[GW (G₀W₀@HSE06)] trigonal ordered In0.5Al0.5As (No. 156): calculated direct gap Eg,dir = 1.671 eV
[vdW-DF-C09] monoclinic C2H12Ga2N2 (No. 14): calculated direct gap Eg,dir = 4.880 eV